Simulation summary

1. Cl-modified Si(100) (6.8 Cl atoms/nm² added to the clean p(2×2) buckled-dimer surface), recoil ejection of Cl from the surface, chlorine at the very top of the slab, attached through 1 Cl–Si bond, recoiling perpendicularly outward, 0 K, 1.18 nm² cell: RPBE on r2SCAN geometries (remark: the same calculation in r2SCAN missed its lab check on differences between elements' cohesive energies) single-point removal energy of neutral Cl with no geometry optimization 3.78 eV